Simulation summary

Calculations on the formation of CH3C(CH3)OH* and H* from CH3CH(CH3)OH* on the Ru(0001) slab with Cp preadsorbed at a surface density of 1.9 nm⁻² (surface cell area 1.59 nm²) with harmonic transition-state theory on RPBE//rev-vdW-DF2 (remark: any barrier to entering the layer is left out; may be too fast, as any rise to the separated fragments isn't counted) yield a log10 of the reactive sticking probability at 300 °C, assuming no blocking by the layer of -17.6.
Calculations on the reaction H2O2* → OOH* + H* on Rh(111) precovered with 1.9 (MeCp) per nm² (1.57 nm² cell) with harmonic transition-state theory on optB88-vdW//rev-vdW-DF2 (remark: the same calculation in rev-vdW-DF2 missed its lab check on clean surfaces' barriers; any barrier to entering the layer is left out) yield a log10 of the reactive sticking probability at 300 °C, assuming no blocking by the layer of -0.1.
With harmonic transition-state theory on r2SCAN+rVV10//rev-vdW-DF2, we obtain for the reaction Al(CH3CH(CH2)CH3)3* → Al(CH3CH(CH2)CH3)2* + CH3CH(CH2)CH3* on Al-terminated RuAl(100) precovered with 1.2 dmbd per nm² (1.61 nm² cell, dmbd: 2,3-dimethylbutadiene) (remark: the same calculation in rev-vdW-DF2 missed its lab check on clean surfaces' barriers; any barrier to entering the layer is left out; may be too fast, as any rise to the separated fragments isn't counted) a log10 of the reactive sticking probability at 300 °C, assuming no blocking by the layer of -8.2.
With harmonic transition-state theory on r2SCAN+rVV10//rev-vdW-DF2, we obtain for the reaction Ir(CH2CHCHCH2)(Cp)* → Ir(Cp)* + CH2CHCHCH2* on Ir(111) precovered with 5.6 NH per nm² (surface cell area 1.61 nm²) (remark: the same calculation in rev-vdW-DF2 missed its lab check on clean surfaces' barriers; the layer has a lower arrangement that the search missed; counts from the reactant's rearranged layer; the top may be too high, as its layer is in a higher form than the reactant's; the search may have missed a lower arrangement of the layer; DFT didn't follow the whole path; may be too fast, as any rise to the separated fragments isn't counted) a log10 of the reactive sticking probability at 300 °C, assuming no blocking by the layer of -15.2.
Calculations on the formation of SiHI2* and H* from SiH2I2* on the Ni/Si-terminated NiSi(111) slab with Cl preadsorbed at an areal density of 6.9 nm⁻² (surface cell area 1.16 nm²) with harmonic transition-state theory on optB88-vdW//rev-vdW-DF2 (remark: the same calculation in rev-vdW-DF2 missed its lab check on clean surfaces' barriers) yield a log10 of the reactive sticking probability at 300 °C, assuming no blocking by the layer of -7.6.
Calculations on the reaction MoBr4* → MoBr3* + Br* on Mo(110) precovered with 14.3 Al per nm² (1.12 nm² cell) with harmonic transition-state theory on optB88-vdW//rev-vdW-DF2 (remark: the same calculation in rev-vdW-DF2 missed its lab check on clean surfaces' barriers; may be too fast, as any rise to the separated fragments isn't counted) yield a log10 of the reactive sticking coefficient at 300 °C of 0.0.
Calculations on the reaction CO* → C* + O* on Si-terminated tetragonal WSi2(112) precovered with 9.6 CO per nm² (surface cell area 1.24 nm²) with harmonic transition-state theory on RPBE//rev-vdW-DF2 (remark: the layer has a lower arrangement that the search missed; the surface itself rearranges; the search may have missed a lower arrangement of the layer; may include a further rebuilding of the surface; the layer is metastable) yield a log10 of the reactive sticking probability at 300 °C, assuming no blocking by the layer of -20.0.
Calculations on the reaction AlI3* → AlI2* + I* on Al/Ni-terminated NiAl(110) precovered with 1.2 iPr-amd per nm² (1.64 nm² cell, iPr-amd: N,N'-diisopropylacetamidinate) with harmonic transition-state theory on rev-vdW-DF2 (remark: this method missed its lab check on clean surfaces' barriers; no saddle was found on the path; may be too fast, as any rise to the separated fragments isn't counted) yield a log10 of the reactive sticking probability at 300 °C, assuming no blocking by the layer of 0.0.
With harmonic transition-state theory on optB88-vdW//rev-vdW-DF2, we obtain for the MoF6* → MoF5* + F* step on Mo3Si(110) with Si termination and 14.8 F per nm² preadsorbed (surface cell area 1.35 nm²) (remark: the same calculation in rev-vdW-DF2 missed its lab check on clean surfaces' barriers; the layer has a lower arrangement that the search missed; the saddle has no imaginary mode on a rigid slab; the surface itself rearranges; the layer rearranges into a higher form than its reference, and a lower one may exist; may include a further rebuilding of the surface; any barrier to entering the layer is left out) a log10 of the reactive sticking probability at 300 °C, assuming no blocking by the layer of -0.9.
Calculations on the reaction CoH(PF3)4* → Co(PF3)4* + H* on Co/Si-terminated CoSi(100) precovered with 14.1 Si per nm² (1.56 nm² cell) with harmonic transition-state theory on RPBE//rev-vdW-DF2 (remark: the surface itself rearranges; may be too fast, as any rise to the separated fragments isn't counted) yield a log10 of the reactive sticking coefficient at 300 °C of -10.5.
With harmonic transition-state theory on r2SCAN+rVV10//rev-vdW-DF2, we obtain for SiH4* dissociation into SiH3* and H* on Si-terminated TaSi2(10-12) with 17.7 preadsorbed Ta atoms per nm² (surface cell area 1.53 nm²) (remark: the same calculation in rev-vdW-DF2 missed its lab check on clean surfaces' barriers; the layer has a lower arrangement that the search missed) a log10 of the reactive sticking coefficient at 300 °C of 0.0.
Calculations on the reaction SiH2Cl2* → SiH2Cl* + Cl* on Si-terminated CoSi2(111) precovered with 9.0 Cl per nm² (1.12 nm² cell) with harmonic transition-state theory on RPBE//rev-vdW-DF2 (remark: the barrier may be too high, as the path starts above the reactants' lowest state; may include a further rebuilding of the surface) yield a log10 of the reactive sticking probability at 300 °C, assuming no blocking by the layer of -51.6.